Nb5Si3 in P63/mcm, Ge substituting for Si, 1 in 12
functional: DFT (r2SCAN)
remark: doubtful: the cells may differ in a second way, such as a distortion that only some of them made, so their differences needn't come from the stated change
average of the 11 shortest interatomic distances from the doping site: 2.826 angstrom

Ti2PtPdGa2 in P-6m2, Al substituting for Ga (AlGa) (next to 3 Pd, 2 Pt and 6 Ti), site fraction 1/12
functional: DFT (r2SCAN)
average of the 11 shortest interatomic distances from the doping site: 2.762 angstrom
atomic volume change ΔΩ/Ω0: 0.042 %

hexagonal LaBr3 in P63/m, O substituting for Br (OBr), dopant: O, 16.7%
functional: DFT-PBEsol
average of the 11 shortest interatomic distances from the doping site: 3.143 angstrom
atomic volume change ΔΩ/Ω0: -4.440 %

BaIrGe in P213, Ca substituting for Ba (CaBa), site fraction 1/8
functional: DFT (r2SCAN)
remark: doubtful: the result may have an error that comes from the set-up or the analysis
average of the 11 shortest interatomic distances from the doping site: 3.416 angstrom

ScZrIn in P63/mmc, Zn substituting for In (ZnIn), site fraction 1/12
functional: DFT (r2SCAN)
remark: doubtful: the cells may differ in a second way, such as a distortion that only some of them made, so their differences needn't come from the stated change
average of the 11 shortest interatomic distances from the doping site: 3.106 angstrom

Ag3Cu2InSn2 in Pm, Au substituting for Ag (AuAg) (next to 2 Ag, 4 Cu, 2 In and 3 Sn), site fraction 1/12
functional: DFT (r2SCAN)
remark: doubtful: the result may have an error that comes from the set-up or the analysis
average of the 11 shortest interatomic distances from the doping site: 2.990 angstrom